Simulation summary

1. (11-20) thallium indium sulfide-III surface, 9.6 Å slab: PBEsol electron affinity 4.01 eV
2. (010) YSc5N6 surface (Cmmm, orthorhombic), 20.4 Å slab: r2SCAN electron affinity 3.60 eV
3. TiSiO4 (P21), (001) surface, 4.8 Å film: rSCAN electron affinity 5.35 eV
4. Sn2S3Se (Pmc2_1, orthorhombic), nanosheet, 1 ML: revTPSS (remark: doubtful) electron affinity 5.31 eV